{"compound": "SrLaCu2P2", "space_group": "P-3m1", "system": "on the lattice of SrLaPt2P2", "method": "r2SCAN", "bulk resistivity at room temperature [uOhm cm]": 77.9}
{"compound": "La2Mg", "space_group": "C2/c", "method": "PBEsol", "bulk resistivity at room temperature [uOhm cm]": 119.9}
{"compound": "Y2Si3", "space_group": "Fdd2", "system": "on the lattice of Sc2Si3", "method": "PBEsol", "bulk resistivity at room temperature [uOhm cm]": 30.9}
{"compound": "LaBaSi2Ge2", "space_group": "P-3m1", "method": "r2SCAN", "bulk resistivity at room temperature [uOhm cm]": 60.8}
{"compound": "PdNi4AlP", "space_group": "P4/mmm", "method": "r2SCAN", "bulk resistivity at room temperature [uOhm cm]": 11.9}
{"compound": "YRh3Sn2", "space_group": "P6mm", "method": "PBEsol", "bulk resistivity at room temperature [uOhm cm]": 9.9}
{"compound": "InAg4", "space_group": "C2/m", "method": "r2SCAN", "bulk resistivity at room temperature [uOhm cm]": 4.9}
{"compound": "Al3GaLa", "space_group": "I4mm", "method": "r2SCAN", "bulk resistivity at room temperature [uOhm cm]": 21.2}
{"compound": "TiAu2", "space_group": "P4/nmm", "method": "r2SCAN", "bulk resistivity at room temperature [uOhm cm]": 16.9}
{"compound": "ZnGaNi2", "space_group": "P6_3/mmc", "method": "r2SCAN", "bulk resistivity at room temperature [uOhm cm]": 10.8}
{"compound": "ZrTiPt", "space_group": "Imma", "method": "r2SCAN", "bulk resistivity at room temperature [uOhm cm]": 55.9}
{"compound": "Ga2Pd2LuBa", "space_group": "P-3m1", "method": "PBEsol", "bulk resistivity at room temperature [uOhm cm]": 33.5}
{"compound": "Zr2TaGe6", "space_group": "C222", "method": "PBEsol", "bulk resistivity at room temperature [uOhm cm]": 18.4}
{"compound": "V2AgGa", "space_group": "P4/mmm", "method": "r2SCAN", "bulk resistivity at room temperature [uOhm cm]": 23.8}
{"compound": "Y3GeTe2", "space_group": "P-3m1", "method": "PBEsol", "bulk resistivity at room temperature [uOhm cm]": 28.0}
{"compound": "HfSb2", "space_group": "I4/mcm", "method": "r2SCAN", "remark": "doubtful", "bulk resistivity at room temperature [uOhm cm]": 68.4}